| Formula | Symmetry | Case | Functional | Remark | E_surf [J m⁻²] |
|---|---|---|---|---|---|
| V2Pt (001) surface | No. 69 | 11.7 Å thick film | DFT (LDA) | doubtful: it includes the strain energy of another functional's geometry | 3.62 |
| Sc3AuO6 (100) surface | No. 2 | 12.7 Å thick film | r2SCAN+D3(BJ) | - | 1.76 |
| ZrTa5Nb4 (101) surface | No. 123 | 9.7 Å thick film | DFT (LDA) | doubtful: it includes the strain energy of another functional's geometry | 2.77 |
| Sc3Zn7Ga2 | C2/m | (100) surface, 8.5 Å film | DFT (PBEsol) | - | 1.19 |
| InGa2Al2N5 (110) surface | No. 107 | 8.6 Å thick film | DFT (r2SCAN) | - | 0.80 |
| RbBrF2 (11-20) surface | No. 166 | 9.1 Å thick film | r2SCAN+D3(BJ) | - | 0.21 |
| Ti4Ni2P3 (010) surface | No. 38 | 21.4 Å thick film | DFT (r2SCAN) | - | 2.22 |
| Zn3SSeTe (100) surface | No. 44 | 10.1 Å thick film | DFT (PBEsol) | - | 0.37 |
| LaAg5Zn7 (100) surface | No. 5 | 13.7 Å thick film | hybrid DFT (HSE06) | doubtful: it includes the strain energy of another functional's geometry | 1.02 |
| HfTaSi2C4 (11-20) surface | No. 156 | 4.9 Å thick film | hybrid DFT (HSE06) | doubtful: it includes the strain energy of another functional's geometry | 1.97 |
| La2O (110) surface | No. 123 | 12.8 Å thick film | DFT (PBEsol) | - | 0.79 |
| TaRuCo2 (100) surface | No. 139 | 5.5 Å thick film | DFT (LDA) | doubtful: it includes the strain energy of another functional's geometry | 3.69 |
| Mg3S2Se (100) surface | No. 71 | 3.7 Å thick film | r2SCAN+SOC | doubtful: it includes the strain energy of another functional's geometry | 0.68 |
| MgRuRhSi (110) surface | No. 216 | 12.6 Å thick film | DFT (r2SCAN) | - | 1.93 |
| CaMgYZn | F-43m | (110) surface, 5.2 Å film | DFT (LDA) | doubtful: it includes the strain energy of another functional's geometry | 0.73 |
| YSc2N3 (100) surface | No. 129 | 9.8 Å thick film | DFT (PBEsol) | - | 2.37 |